compound; symmetry; system; method; remark; result
VFeRhPt; Pmmm; -; PBEsol; doubtful; "isotropic Poisson ratio (VRH) 0.249; aggregate compressional wave velocity VP 5.818 km/s; transverse sound velocity vt of the polycrystalline aggregate 3.365 km/s; θD^el 471.3 K"
LaLuSe3; No. 62; -; PBEsol; -; calculated E_gap 1.65 eV
LaIrCo2; No. 12; -; r2SCAN; -; "density of states N(E) averaged over approximately EF ± 0.2 eV 0.774 states/eV per atom; average band velocity magnitude at EF 3.356 10⁵ m/s; spin polarisation in the vicinity of the Fermi level -19.35 %; maximum site-projected spin moment 1.682 μ_B"
ordered ZnSe0.25Te0.75; No. 121; -; PET-OMAD-S (machine-learned potential); without LO-TO splitting; highest Γ-point phonon frequency 202 cm^-1
SnPtGe; F-43m; -; PET-OMat-S (machine-learned potential); without LO-TO splitting; highest Γ-point phonon frequency 145 cm^-1
NbWSSe3; No. 156; at a pressure of 4 GPa; HISS; -; calculated E_gap 0.00 eV
InAl2P3; P3m1; +0.5% biaxial strain in the (0001) plane; GFN1-xTB (tight binding); -; "energy relative to the unstrained structure 0.481 meV per atom; average of the two in-plane principal stresses (tension taken as positive) 0.660 GPa"
ordered Hf0.5Ti0.5B2; No. 191; -; AM05; -; average volume per atom 9.0 Å³ per atom
TiWCu2Ge4; P4mm; -; r2SCAN-L; doubtful: it includes the strain energy of another functional's geometry; enthalpy of formation -0.03 eV/atom
h-BN; No. 194; -1.2% (0001) biaxial strain; r2SCAN+rVV10; -; strain perpendicular to the (0001) plane 0.041 %
2H-SnS2; No. 164; +1.5% shear deformation between [11-20] and [1-100]; r2SCAN+D3(BJ); -; "nearest-neighbor distance averaged over all atoms 2.558 angstrom; minimum distance from S to its nearest neighbors 2.558 angstrom; longest S–neighbour distance in the first coordination sphere 2.580 angstrom"
Lu2C3N6; C2/m; -; PBEsol; -; calculated lowest direct band-gap energy E_dir 2.616 eV
half-Heusler ZrRhBi; -; -; RPA@r2SCAN; -; enthalpy of formation -0.81 eV/atom
Ti3Zn6Si2Ge; C2/m; -; r2SCAN; -; enthalpy of formation -0.32 eV/atom
ordered TaSi0.5Ge0.5; No. 38; -; LAK; -; average volume per atom 16.3 Å³ per atom
Hf2CoPdGe2; No. 156; -; HISS+SOC; -; calculated E_gap 0.00 eV